HISS predicts that F at an interstitial site in bixbyite In₂O₃ in Ia3̄ (net spin 2 μB at charge +1 and 1 μB at charge 0) (remark: the same atoms are lower as another defect; the host also self-traps holes; such values missed their lab check) has a vertical hole photoionization energy of the defect in charge state +1 of 1.93 eV.
ωB97M-V/SMD//B3LYP-D4 gives OH⁻-induced Ge-H bond rupture in the GeH₂(GeH₃)-H germanium cluster, with N(CH₃)₄⁺, in water (3 further explicit waters, etchant at 1 mol/L, its parts already together, direct path with no adduct) (remark: this method missed its lab check; rough, as its top isn't a saddle; ωB97M-V's barriers for Ge and SiGe are far above those from measured etch rates) a ΔE‡_elec(gas) contribution to ΔG‡ (25 °C) of 89.7 kJ/mol, a continuum solvation component of the Gibbs free energy barrier at 25 °C of -17.0 kJ/mol, a ZPE correction to the activation free energy at 25 °C of -5.5 kJ/mol, a ΔH_therm contribution to ΔG‡(25 °C) of 4.7 kJ/mol and an entropic contribution (−TΔS‡) to the Gibbs free energy of activation at 25 °C of 39.1 kJ/mol.
LDA on r2SCAN+rVV10 geometries predicts that a wurtzite-type Al₀.₆₇Sc₀.₃₃N(0001) capacitor with Ti-terminated TiN(111) electrodes at zero bias (8 cation planes thick, ordered alloy with zigzag chains of the rarer cation, rock-salt TiN strained to fit the film, single domain, with Si in place of all the outermost cations at its top interface, polarized away from the top interface) (remark: not checked against measurements; the electrode is strained by up to 5.6%; an interface reacted; carriers spilled into the film in r2SCAN+rVV10, so barriers and fields reflect a pinned band edge, not the interface) has an out-of-plane electric field Ez inside the film (negative if antiparallel to P) of 11.8 MV/cm.
BEEF-vdW on rescaled rev-vdW-DF2 geometries gives diffusion of subsurface O toward the Al/Ni-terminated NiAl(110) surface (the most weakly bound atom of an adsorbed layer of 5.7 O atoms/nm² (4 per cell), with the others left on the surface, from its most stable site 2.15 to 4.3 Å deep to that up to 2.15 Å deep) (remark: not checked against measurements; not the effective barrier, as the route passes a lower minimum that would trap the atom) a transition-state energy relative to the initial state, excluding zero-point energy of 0.26 eV.